| formula | space group | method | result | measured |
|---|---|---|---|---|
| SrIn2Sn2 | C2/m, No. 12 | r2SCAN | D_calc 6.28 g/cm3; formation energy with respect to competing phases 107 meV atom⁻¹; energy of cohesion 2.90 eV/atom; density of states at the Fermi energy 0.43 per eV per atom | - |
| Li3MoO4 | P-1, No. 2 | r2SCAN | D_calc 4.18 g/cm3; formation energy with respect to competing phases 20 meV atom⁻¹; energy of cohesion 4.96 eV/atom | - |
| TiCrRe2 | Fm-3m, No. 225 | PBE | D_calc 13.86 g/cm3; formation energy with respect to competing phases 30 meV atom⁻¹; energy of cohesion 6.47 eV/atom; density of states at the Fermi energy 0.63 per eV per atom | - |
| K2Ag2SnSe4 | C222, No. 21 | r²SCAN+rVV10 | D_calc 4.93 g/cm3; energy of cohesion 3.22 eV/atom | K2Ag2SnSe4 (monoclinic): density = 4.845 g/cm³ (single crystal, X-ray density) |
| sulvanite Cu3VS4 | - | r2SCAN | D_calc 3.95 g/cm3; formation energy with respect to competing phases -122 meV atom⁻¹; energy of cohesion 4.24 eV/atom | density = 4 g/cm³ (sulvanite, specific gravity) |
| Sb2PoTe2 | R-3m, No. 166 | r²SCAN+rVV10 | D_calc 7.01 g/cm3; formation energy with respect to competing phases 19 meV atom⁻¹; energy of cohesion 2.69 eV/atom | - |
| NaLi2H3 | Cmc2_1, No. 36 | r2SCAN | D_calc 0.94 g/cm3; formation energy with respect to competing phases 38 meV atom⁻¹; energy of cohesion 2.24 eV/atom | - |
| CrSeI | P4_2/mmc, No. 131 | r²SCAN+rVV10 | D_calc 5.49 g/cm3; energy of cohesion 3.35 eV/atom | - |
| YbIr2Si2 | I4/mmm, No. 139 | r2SCAN | D_calc 12.47 g/cm3; energy of cohesion 6.23 eV/atom; density of states at the Fermi energy 0.615 per eV per atom | - |
| NaGaI3Br | P212121 | r²SCAN+rVV10 | D_calc 4.20 g/cm3; formation energy with respect to competing phases 14 meV atom⁻¹; energy of cohesion 2.62 eV/atom | - |
| SrY2Se4 | P2/m, No. 10 | r²SCAN+rVV10 | D_calc 4.61 g/cm3; formation energy with respect to competing phases 41 meV atom⁻¹; energy of cohesion 5.30 eV/atom | SrY2Se4 (CaFe2O4 type, Pnma): density = 5 g/cm³ (X-ray density) |
| La2GeI2 | P-3m1, No. 164 | r²SCAN+D4 | D_calc 5.24 g/cm3; formation energy with respect to competing phases -19 meV atom⁻¹ | - |
| TiOCl2 | Imm2, No. 44 | r²SCAN+D4 | D_calc 2.84 g/cm3; formation energy with respect to competing phases 96 meV atom⁻¹ | TiOCl2 (phase not stated): density = 2.45 g/cm³ (298 K) |
| kyanite-type Al2GeO5 | - | r2SCAN | D_calc 4.43 g/cm3; formation energy with respect to competing phases -12 meV atom⁻¹; energy of cohesion 5.92 eV/atom | - |
| KBaSb | P63/mmc | r²SCAN+rVV10 | D_calc 4.32 g/cm3; formation energy with respect to competing phases -62 meV atom⁻¹; energy of cohesion 3.01 eV/atom | - |
| LiPdPt2B | P-62m, No. 189 | r²SCAN+rVV10 | D_calc 12.59 g/cm3; formation energy with respect to competing phases -8 meV atom⁻¹; energy of cohesion 5.40 eV/atom; density of states at the Fermi energy 0.30 per eV per atom | - |